Simulation summary

BLYP gives Co1 Fe4 Ir1 Si2 (P-4m2) a density of states N(E) averaged over approximately E_F ± 0.2 eV of 0.403 states/eV per atom, a spin polarization around the Fermi energy of 18.68 % and a largest on-site spin moment of 2.647 Bohr magnetons.

OFR2 gives NiRhPdGa (F-43m) a density of states N(E) averaged over approximately E_F ± 0.2 eV of 0.995 states/eV per atom, a mean Fermi speed of 1.908 10⁵ m/s, a spin polarization around the Fermi energy of -73.17 % and a largest on-site spin moment of 0.676 Bohr magnetons.

DFT-LDA gives 1T-hafnium ditelluride a density of states N(E) averaged over approximately E_F ± 0.2 eV of 0.285 states/eV per atom and a mean Fermi speed of 4.238 10⁵ m/s.

GGA-PBEsol gives Pb3 Se1 Si1 (Imma) (in the unit cell of Ba3SiSe) a density of states N(E) averaged over approximately E_F ± 0.2 eV of 0.593 states/eV per atom.

r2SCAN meta-GGA predicts that Al1 Cu4 Y5 (P4/mmm) has a density of states N(E) averaged over approximately E_F ± 0.2 eV of 0.585 states/eV per atom, a Hill-averaged shear modulus G_H of 36.88 GPa, a polycrystalline Young's modulus (Hill) of 94.56 GPa, a C11 of 114.9 GPa, a C12 of 49.14 GPa and a C13 of 52.71 GPa.

GGA-PBEsol predicts that corundum-type V2O3 (R-3c) (-0.5% biaxial strain in the (11-20) plane) has a density of states N(E) averaged over approximately E_F ± 0.2 eV of 0.312 states/eV per atom, a spin polarization around the Fermi energy of 26.78 % and a largest on-site spin moment of 1.010 Bohr magnetons. In experiments on unstrained V2O3 (R-3c), the ordered moment is 1.2 μB (for V).

r2SCAN-L gives In1 Pd3 Zn2 (P4/mmm) (-1.2% strain applied along the [100] axis) a density of states N(E) averaged over approximately E_F ± 0.2 eV of 0.366 states/eV per atom.

HSE06 hybrid DFT gives Cr1 Mo1 Nb2 (P4/mmm) a density of states N(E) averaged over approximately E_F ± 0.2 eV of 0.641 states/eV per atom and a mean Fermi speed of 7.069 10⁵ m/s.

r2SCAN meta-GGA gives Pb3 Se4 Sn1 (I-42m) (in the unit cell of Cd3SnSe4) a density of states N(E) averaged over approximately E_F ± 0.2 eV of 0.416 states/eV per atom.

r2SCAN+rVV10 gives Rh7Ag (Fm-3m) (-1.2% biaxial strain in the (001) plane) a density of states N(E) averaged over approximately E_F ± 0.2 eV of 1.417 states/eV per atom, a strain-induced change in total energy of 4.715 meV per atom and an average of the two in-plane principal stresses (tension taken as positive) of -4.564 GPa.

WC gives As1 La1 Pt5 (P4/mmm) a density of states N(E) averaged over approximately E_F ± 0.2 eV of 0.375 states/eV per atom.

WC predicts that Ag1 Au1 Ga2 La1 (P4/nmm) has a density of states N(E) averaged over approximately E_F ± 0.2 eV of 0.600 states/eV per atom.